Calculated properties

4H-SiC, V_Si–F_C center, 4H, q = -3, Si site (4 × C at 1.88–1.89 Å) + C site (4 × Si at 1.88–1.90 Å) by r2SCAN (remark: such values missed their lab check) -> initial-state C 1s BE shift vs. pristine bulk (one atom at 2.3 Å from the defect center, lower-valued of 2 distinct environments there) -2.94 eV, initial-state C 1s core-level binding energy shift relative to the pristine crystal for an atom 2.3 Å from the defect center (higher value of 2 inequivalent site types at that distance) -2.80 eV, C 1s XPS binding energy shift from the pristine host (initial-state approximation, one atom 2.7 Å away from the defect center) -2.72 eV, initial-state C 1s BE shift vs. pristine bulk (one atom at 3.1 Å from the defect center, lower-valued of 2 distinct environments there) -1.14 eV, initial-state C 1s core-level binding energy shift relative to the pristine crystal for an atom 3.1 Å from the defect center (higher value of 2 inequivalent site types at that distance) -1.07 eV